{"compound": "MoIrSi", "space_group": "Pnma, #62", "system": "neutral V_Si, 24-atom simulation cell, with respect to the elemental phases", "method": "MACE-MPA-0 (machine-learned potential)", "formation energy [eV]": 2.90}
{"compound": "Ba2ZrSnO6", "space_group": "P4/mmm", "system": "neutral Sn interstitial, 30-atom cell, from the pure elements", "method": "r2SCAN+D3(BJ)-ATM", "remark": "doubtful: it includes the strain energy of another functional's geometry", "formation energy [eV]": 9.29}
{"compound": "Ca2Pt3AlGe4", "space_group": "P-4m2, #115", "system": "neutral H_i, 30-atom simulation cell, with respect to the elemental phases", "method": "MACE-MPA-0 (machine-learned potential)", "formation energy [eV]": 0.39}
{"compound": "CdZnO2", "space_group": "Cmmm, #65", "system": "neutral V_O (next to 2 Cd and 2 Zn), 32-atom simulation cell, with respect to the elemental phases", "method": "r2SCAN meta-GGA", "formation energy [eV]": 2.91}